First-principles data

r²SCAN gives a LiBaInCl6(11-20) slab [P312] (6.6-Å-thick slab) a computed E_g of 3.76 eV.
LDA predicts that an AgAl5(10-10) slab [P-3m1] (9.9-Å-thick slab) has a computed E_g of 0.00 eV.
HISS gives a BaSrCrO4(010) slab [P2_1/m] (8.7-Å-thick slab) a computed E_g of 3.96 eV.
HSE06 gives a (0001)-oriented slab of Ta2WCo9 (film thickness ~12 Å, {111}-oriented with respect to the parent cubic axes, Ir in place of the outermost Co) a computed E_g of 0.00 eV.